First-principles data

RPBE at r2SCAN's lattice gives a vacancy of Ga next to interstitial H in zinc-blende GaAs (F-43m) (charge -2, C3v symmetry) a H–As bond length at the defect (64-site supercell, single k-point) of 1.528 Å.